Computed values

Task: estimate the PBE+rVV10L result for a D022 Pd3V(100) slab (7.6 Å thick film).
Answer: density of states within about 0.2 eV of the Fermi level 1.007 states/eV per atom, spin polarisation near the Fermi level 42.31 % and largest spin moment on one atom 1.305 μB

Task: estimate the PBEsol result for a neutral Be-on-Au antisite defect in FeSi-type BeAu (32-atom supercell).
Answer: mean outward shift of the defect site's first shell of neighbours 0.023 Å and largest shift of a host atom 0.146 Å